Simulation summary

Crystal; System; Theory; Remark; Result
(0001)-oriented β-Si3N4 with surface concentrations of 6.0 × 10¹⁴ NH2/cm² and 6.0 × 10¹⁴ NH/cm²; "surface N atom (bonded to H and Si, and to Si of the adsorbate; donating an H bond to N; level with the adsorbate-free surface's top heavy atom) beside the adsorbed product of the step N-SiCl3* + N2H4 → N-SiCl2(NHNH2)* + HCl (earlier: SiCl4 binds at N-H and loses Cl as HCl), surface coverage 0.67 nm⁻²"; HSE06 ΔSCF on r²SCAN+rVV10 geometries; "its lab check passed, but had no case like this; the product may have lower forms"; "core-level N 1s binding energy (from the vacuum level of the adsorbate-free surface, calibrated to one measured line) 401.63 eV; core-level N 1s binding-energy shift (relative to the substrate's own line) 1.19 eV"
AlN(10-10) (clean surface); "surface N atom (bonded to H and 3 Al; level with the adsorbate-free surface's top heavy atom) beside reacted AsH3 (split into AsH2 (on Al) and H (on N)), surface coverage 1.08 nm⁻²"; PBEsol ΔSCF on r²SCAN+rVV10 geometries; "its lab check passed, but had no case like this; other products may be lower"; "core-level N 1s binding energy (from the vacuum level of the adsorbate-free surface, calibrated to one measured line) 402.91 eV; core-level N 1s binding-energy shift (relative to the substrate's own line) 1.55 eV"
hydroxylated m-HfO2(-111) with terminal and bridging OH coverages of 2.3 and 2.3 nm⁻²; "N atom (bonded to 2 C and Al, and to Hf of the surface; one of 2 alike) of intact adsorbed Al(NMe2)3, surface coverage 0.76 nm⁻²"; r²SCAN ΔSCF on r²SCAN+rVV10 geometries; its lab check passed, but had no case like this; core-level N 1s binding energy (from the vacuum level of the adsorbate-free surface, calibrated to one measured line) 402.95 eV